[N12-SX] Al4CdAs4Se (11-20) surface (R3m), 6.1 Å film: calculated minimum direct band gap = 1.002 eV
[hybrid DFT (HSE06)] Ac2O3 (P-3m1), S on the O site (6-fold site), 1 in 27: calculated widest DOS gap near the Fermi level E_F = 4.801 eV, calculated occupied-unoccupied gap = 4.801 eV
[DFT (r2SCAN)] RbMgAgTe2 (I-4m2): volume per atom = 32 Å^3/atom
[AM05] NiAs-type NiS, P on the S site, under -1.5% of biaxial strain in the (0001) plane, 16.7% P: N(E) within ~0.4 eV of E_F = 0.627 states/eV per atom